crystal & symmetry & system & method & remark & result \\
\hline
In2Ga4P3Sb3 & P3m1 & - & GGA-PBEsol & - & polycrystalline shear modulus in the Voigt-Reuss-Hill approximation 32.02 GPa; modulus of elasticity (Hill average) 81.19 GPa; single-crystal elastic constant C11 104.7 GPa; single-crystal elastic constant C12 35.46 GPa; single-crystal elastic constant C13 30.75 GPa \\
BaPdSn3 & #107 & (100) surface, 7.3 Å film & HSE06 & - & calculated bandgap energy 0.00 eV \\
CaS2O6 & R3 & sheet, 1 layer & r²SCAN & - & electron affinity 1.95 eV \\
α-quartz germanium oxide & #152 & (10-11) surface, 6.9 Å film & r²SCAN+D3(BJ) & - & surface energy 1.48 J m⁻² \\
Sc2Se2Te & #8 & - & HSE06 & - & calculated bandgap energy 1.07 eV \\
MgAl2GeN4 & #6 & S-on-N substitution (S_N) (next to 1 Al, 1 Ge and 2 Mg), 1 in 16 & r²SCANh & - & calculated largest energy gap near the Fermi level 1.436 eV; calculated E_gap (HOMO-LUMO) 0.908 eV; total magnetization of the cell 1 Bohr magnetons; maximum spin magnetic moment on a single atom 0.146 Bohr magnetons \\
Pt2PdSe6 & #162 & 2D slab, 1 layer & PBEsol+DMFT & - & calculated bandgap energy 1.04 eV \\
MgPt5As & P4/mmm & Sb substituting for As, 1 in 4 & r²SCAN & - & a-axis lattice constant 3.956 Å; cell parameter along the c axis 7.238 Å; average distance from the dopant site to its 8 nearest neighbors 2.619 Å; relative change in mean atomic volume 1.857 % \\
As4S3Te3 & - & 2D slab & r²SCAN+D3(BJ) & doubtful & ionization potential 6.02 eV \\
Hf4GaC3 & P63/mmc & - & SOGGA & - & DOS within ~0.4 eV of EF 0.201 states/eV per atom \\
Nb5WMn4 & #123 & - & MACE-MPA-0 (machine-learned potential) & - & volume 15.0 Å^3/atom \\
MgCu5 & #216 & - & r²SCAN & - & DOS within ~0.4 eV of EF 0.320 states/eV per atom \\
PtPd3Ni4Si8 & Pm & neutral Si vacancy (site 5 of 6), 32-atom cell & OFR2 & - & DOS within ~0.4 eV of EF 0.266 states/eV per atom \\
In5GaP6 & C2 & - & SevenNet-0 (machine-learned potential) & - & heat of formation -0.24 eV per atom \\
Mg2NiPdO6 & R3 & - & r²SCAN & doubtful: two programs disagree under PBEsol & conduction-band effective mass 4.49 m_e \\
Mg3Y3Zn2Al & - & (10-10) film, about 13 Å thick (on the ordered crystal's own axes), with Gd for the outermost Y & HSE06 & - & DOS within ~0.2 eV of EF 0.513 states/eV per atom; spin polarisation near the Fermi level 3.14 %; maximum spin magnetic moment on a single atom 7.372 Bohr magnetons \\
Zr10FeSb5 & C2 & - & r²SCAN & - & DOS within ~0.4 eV of EF 0.716 states/eV per atom; spin polarisation near the Fermi level -1.14 %; maximum spin magnetic moment on a single atom 2.613 Bohr magnetons \\
Cd5ZnSe5Te & Pmm2 & neutral Se vacancy (site 4 of 5), 24-atom cell, from the pure elements & HSE06 & - & E_form 3.00 eV \\
Ni3GaTe2 & #194 & - & rVV10 & - & single-crystal elastic constant C33 60.68 GPa; single-crystal elastic constant C44 15.76 GPa; Poisson's ratio νH in the Hill approximation 0.297 \\
PtTe & #194 & Mn-on-Pt substitution (Mn_Pt), 1 in 16 & GGA-PBEsol & - & substitution energy E_sub 0.31 eV \\
InGa5P6 & #146 & - & GGA-PBEsol & - & calculated largest energy gap near the Fermi level 1.170 eV; calculated E_gap (HOMO-LUMO) 1.170 eV \\
YPt2Cu2 & #139 & - & GGA-PBEsol & - & K0 145 GPa \\
aluminum monophosphide & #136 & (001) surface, 7.8 Å film & WC & doubtful: it includes the strain energy of another functional's geometry & surface energy 0.91 J m⁻² \\
Ti4AlSiN2 & #187 & (11-20) surface, 7.4 Å film & HSE06 & - & DOS within ~0.2 eV of EF 0.406 states/eV per atom \\